First-principles data

(010)-oriented monoclinic MgCd2ZnTe4 surface (Cm, No. 8), 4.6 Å thick layer / PBE0@PBE / calculated smallest direct gap: 3.624 eV